DFT results

* Mn2WTi [P4/mmm]: r2SCAN shortest Ti–Mn bond length 2.57 Å, shortest W–Mn bond length 2.57 Å
* PdLa2Sr [Cmcm]: r2SCAN heat of formation -0.35 eV/atom
* AgBiOSe [P4/nmm]: r2SCAN shifted to the HSE06 gap+SOC calculated E_onset − Eg 0.29 eV, photon energy at which the direct absorption coefficient reaches 10 μm⁻¹ 1.77 eV, α_dir(589 nm) 22 per μm, maximum theoretical PV efficiency for a 0.5-micrometer-thick absorber (direct absorption only) 23.1 %
* C6H3O3NI2 [P-1]: r2SCAN+rVV10 compression modulus 14 GPa
* VOF [Ama2]: r2SCAN+U energy above the convex hull 8 meV per atom, ρ_calc 4.33 g/cm³ [measured: VOF (rutile, P42/mnm): density 4.46 g/cm³ (directly observed density)]
* Pd4ScSr2Sb3 [P-4m2]: r2SCAN perceptual lightness L* 72, CIELAB a* 2, CIELAB yellow-blue coordinate b* 5, CIE 1976 a,b chroma 5
* NiSc4B14 [P4/mnc]: r2SCAN unscreened intraband plasma energy 2.44 eV, smallest principal Drude plasma energy ħω_p 2.22 eV, lowest plasmon excitation energy 9.90 eV, solar absorptivity of the opaque material 50 %, visible light transmission (VLT) through a 10 nm film 35 %, energy width ΔE of the hyperbolic window 0.00 eV
* Rh2ZrHf [Cmcm]: r2SCAN N(EF) 0.37 per eV per atom
* YFe3B4O12 [P3121]: r2SCAN+U shortest B–O bond length 1.36 Å, shortest Fe–O bond length 1.97 Å, shortest Y–O bond length 2.32 Å
* Mn2YbGe2 [I4/mmm]: r2SCAN mean Bader charge on ytterbium atoms 1.44 e, mean Bader charge on manganese atoms 0.43 e, mean Bader charge on germanium atoms -1.15 e
* CaGe3 [I4/mmm]: r2SCAN wavelength of the dip in R(λ) 510 nm, minimum reflectance of the dip 58 %
* AlEr [Pbcm]: r2SCAN elastic shear modulus 49.5 GPa, Young's modulus (Y) 121 GPa, Poisson's ratio ν 0.22, ρ_calc 7.13 g/cm³, bulk modulus 71.0 GPa, elastic anisotropy (universal index) 0.15 [measured: density 7.082 g/cm³ (X-ray density)]
* Zr7CeO16 [P1]: r2SCAN mean Bader charge on cerium atoms 2.41 e, mean Bader charge on zirconium atoms 2.68 e, mean Bader charge on oxygen atoms -1.32 e
* GaZn4Ca2Ge3 [P-4m2]: r2SCAN (remark: metallic, and in good metals electrons carry most of the heat) ratio of bulk to shear moduli (K/G) 2.43, longitudinal speed of sound 4.41 km s⁻¹, transverse elastic wave velocity vt 2.27 km s⁻¹, average acoustic velocity 2.55 km s⁻¹, Debye temperature 285 K, theoretical minimum κL 0.70 W/m·K
* Al5IrZr [P4/mmm]: r2SCAN shortest Ir–Al bond length 2.50 Å, Al–Al nearest-neighbor distance 2.72 Å, shortest Zr–Al bond length 2.91 Å
* MnCoP2O7 [P1]: HSE06 calculated band gap Eg 4.57 eV